First-principles data

At the r2SCAN-D4//ωB97X-D3(BJ) level, the reaction SiH3(NiPr2)(g) + e⁻ → SiH3⁺(g) + NiPr2(g) + 2e⁻ (remark: not checked against measurements) shows a thermochemical threshold energy at 0 K of 11.70 eV.
According to r2SCAN-D4//ωB97X-D3(BJ), the gas-phase dissociative ionization e⁻ + AlH2(hmds) → AlH(hmds)⁺ (rearranged) + H + 2 e⁻ (hmds: bis(trimethylsilyl)amido) (remark: not checked against measurements) has a thermochemical threshold energy at 0 K of 9.06 eV.
At the r2SCAN-D4//ωB97X-D3(BJ) level, the gas-phase dissociative electron attachment e⁻ + Ge(SiMe3)Cl3 → Ge(SiMe3)Cl2⁻ + Cl (remark: not checked against measurements) shows a thermochemical threshold energy at 0 K of 1.38 eV.
At the B2GP-PLYP-D3(BJ)//ωB97X-D3(BJ) level, the gas-phase dissociative electron attachment e⁻ + Al(vinyl)3 → Al(vinyl)2 + C2H3⁻ (remark: not checked against measurements) shows a thermochemical threshold energy at 0 K of 3.32 eV.
According to PBE0-D3(BJ)//ωB97X-D3(BJ), the gas-phase dissociative ionization e⁻ + Fe(C2Me2)(CO)3 → Fe(C2Me2)(CO)2 + CO⁺ + 2 e⁻ (C2Me2: 2-butyne) (remark: not checked against measurements; the double hybrid and the other functionals disagree) has a thermochemical threshold energy at 0 K of 15.25 eV.
According to CCSD(T)//ωB97X-D3(BJ), the gas-phase dissociative ionization e⁻ + iPrOH → OiPr⁺ (rearranged) + H + 2 e⁻ (parent molecule: isopropanol) has a thermochemical threshold energy at 0 K of 10.16 eV.
At the CCSD(T)//ωB97X-D3(BJ) level, the gas-phase dissociative electron attachment e⁻ + MoH(CO) → Mo(CO) + H⁻ (remark: not checked against measurements) shows a thermochemical threshold energy at 0 K of 2.13 eV.
According to r2SCAN-D4//ωB97X-D3(BJ), the gas-phase ion-pair formation e⁻ + MoClBr4 → MoClBr3⁺ + Br⁻ + e⁻ (remark: not checked against measurements) has a thermochemical threshold energy at 0 K of 6.41 eV.
According to CCSD(T)//ωB97X-D3(BJ), gas-phase negative ion formation via e⁻ + ZrCl3Br → ZrCl3⁻ + Br (remark: not checked against measurements; a ground state's spin is unsure) has a thermochemical threshold energy at 0 K of 2.75 eV.
At the ωB97M-V//ωB97X-D3(BJ) level, the gas-phase dissociative ionization e⁻ + Ga(tBu)2 → Ga(tBu)⁺ + tBu + 2 e⁻ (remark: not checked against measurements) shows a thermochemical threshold energy at 0 K of 7.74 eV.
At the B2GP-PLYP-D3(BJ)//ωB97X-D3(BJ) level, the loss of Br⁻ from AlBr3(C2H4) on gas-phase electron attachment to leave neutral AlBr2(C2H4) (remark: not checked against measurements) shows a thermochemical threshold energy at 0 K of 0.45 eV.
According to r2SCAN-D4//ωB97X-D3(BJ), gas-phase negative ion formation via e⁻ + RuCl2(CO)4 → RuCl(CO)4⁻ + Cl (remark: not checked against measurements) has a thermochemical threshold energy at 0 K of 0.18 eV.